Calculated properties

Task: estimate the PBE+U result for vanadium monoxide (VO) in No. 166.
Answer: ΔE_f -2.0 eV atom⁻¹
As measured, VO (Fm-3m) has a formation enthalpy of -100 kcal/mol (298 K).

Task: estimate the r2SCAN result for iron palladium (FePd) in No. 129.
Answer: ΔE_f -0.1 eV atom⁻¹

Q: What does r2SCAN+rVV10 give for KCoO₂ in No. 129?
A: The ΔE_f is -1.5 eV atom⁻¹.

Task: estimate the r2SCAN result for RbYBeF₆ in No. 11.
Answer: ΔE_f -3.9 eV atom⁻¹

Q: What does r2SCAN give for LiNbB₂H in No. 59?
A: The ΔE_f is -0.4 eV atom⁻¹.

Q: What does r2SCAN give for TlPb(NO₂)₃ in No. 1?
A: The ΔE_f is -0.4 eV atom⁻¹.

Q: What does r2SCAN+U give for Na₂CaFe₂O₅ in No. 5?
A: The ΔE_f is -2.0 eV atom⁻¹.

Q: What does r2SCAN give for Rb₂PdI₅ in No. 12?
A: The ΔE_f is -1.0 eV atom⁻¹.

Q: What does r2SCAN give for NaNiGe in No. 198?
A: The ΔE_f is 0.0 eV atom⁻¹.

Task: estimate the r2SCAN result for ScCo₂Zn in No. 225.
Answer: ΔE_f -0.1 eV atom⁻¹

Q: What does r2SCAN+U give for AgWF₈ in No. 6?
A: The ΔE_f is -2.3 eV atom⁻¹.

Q: What does r2SCAN give for CdNiCrO₄ in No. 74?
A: The ΔE_f is -1.6 eV atom⁻¹.

Q: What does r2SCAN+rVV10 give for AsCl7 in P21/m?
A: The ΔE_f is -0.5 eV atom⁻¹.

Q: What does r2SCAN give for NaLiF₂ in No. 227?
A: The ΔE_f is -3.0 eV atom⁻¹.

Q: What does r2SCAN+rVV10 give for Cs₄ZnSbCl₃ in No. 156?
A: The ΔE_f is -1.7 eV atom⁻¹.

Task: estimate the r2SCAN result for KNaNbOF₅ in No. 33.
Answer: ΔE_f -3.2 eV atom⁻¹

Q: What does r2SCAN give for Sr₃Al₂Si₄ in No. 189?
A: The ΔE_f is -0.4 eV atom⁻¹.

Task: estimate the r2SCAN result for NiHg2 in P4/mmm.
Answer: ΔE_f 0.1 eV atom⁻¹

Q: What does r2SCAN+D3 give for Gd2TeS2 in P-3m1?
A: The ΔE_f is -2.2 eV atom⁻¹.

Q: What does PBE give for AuIrF₇ in No. 15?
A: The ΔE_f is -1.3 eV atom⁻¹.

Task: estimate the r2SCAN result for EuRh₂Be₂ in No. 139.
Answer: ΔE_f -0.5 eV atom⁻¹

Task: estimate the r2SCAN result for Mg₂IrCu in No. 225.
Answer: ΔE_f -0.3 eV atom⁻¹

Q: What does PBE give for BaPbMn₂O₆ in No. 194?
A: The ΔE_f is -1.8 eV atom⁻¹.

Task: estimate the r2SCAN result for V₄Ni₅Sb₅ in No. 82.
Answer: ΔE_f -0.2 eV atom⁻¹